{"compound": "Ga2S2Te", "space_group": "I41md", "system": "(110) biaxial strain, ε∥ = +1.5%, ε⊥ = 0", "method": "HSE06", "calculated Eg [eV]": 2.99}
{"compound": "AlGa2BAs4", "space_group": "P3m1", "method": "vdW-DF3-opt1", "calculated Eg [eV]": 0.00}
{"compound": "PtMo2Nb", "space_group": "Ama2", "method": "r2SCAN", "calculated Eg [eV]": 0.00}
{"compound": "AlNaCs2Br6", "space_group": "Fm-3m", "method": "PBEsol", "calculated Eg [eV]": 2.61}